First-principles data

ordinary near-interface As–As bond in Al2O3/In0.5Ga0.5As(001) (As-terminated substrate), 1.2 Å into the In0.5Ga0.5As from interface 2, the lower As-terminated (001) face of In0.5Ga0.5As against Al2O3, total charge 0, reaction: As-As + H2 → As-H + H-As
functional: hybrid DFT (HSE06)
remark: one path at one site in one model; a higher saddle may be missing; more than one step, with one saddle converged; not checked against measurements
energy of the transition state relative to the neutral site alone and H2 in the gas: 1.02 eV

vacant O site near the interface of amorphous Al2O3 on bixbyite-phase In2O3(001), 4.7 Å into the bixbyite In2O3 from interface 1, total charge 0, reaction: the O vacancy + H2 → 2 H on its cations
functional: r²SCAN+rVV10
remark: one path at one site in one model; an end point may not be fully relaxed; not checked against measurements
energy of the transition state relative to the neutral site alone and H2 in the gas: 1.65 eV
energy of the final state relative to the neutral site alone and H2 in the gas: 0.33 eV

regular aluminum-oxygen bond near the interface of amorphous Al2O3 on amorphous InGaZn4O7, 2.9 Å into the amorphous Al2O3 from interface 1, total charge 0, reaction: Al-O + H2 → Al-H + H-O
functional: hybrid DFT (HSE06)
remark: one path at one site in one model; not checked against measurements
energy of the transition state relative to the neutral site alone and H2 in the gas: 1.37 eV
energy of the final state relative to the neutral site alone and H2 in the gas: 1.17 eV

regular hafnium-oxygen bond near the interface of amorphous HfO2 on amorphous InGaZnO4, 1.5 Å into the amorphous HfO2 from interface 2, total charge 0, reaction: Hf-O + H2 → Hf-H + H-O
functional: RPBE
remark: one path at one site in one model; more than one step, with one saddle converged; not checked against measurements
energy of the transition state relative to the neutral site alone and H2 in the gas: 2.82 eV